- orthorhombic BaO6Te2 (Cmcm, No. 63), F_O, Wyckoff 4c, x = 0, y = 0.73, z = 0.25, in the chemical potential limit that most favors the defect: r2SCAN with HSE06 band edges (remark: further charges may be stable) formation energy with Fermi level in mid gap 0.13 eV
- Nb3SiB (P4/mbm), random alloy: DFT (r2SCAN) mean nearest neighbour distances (Si–Si) 2.31 Å, mean nearest neighbour distances (Si–B) 2.16 Å, mean nearest neighbour distances (B–B) 1.96 Å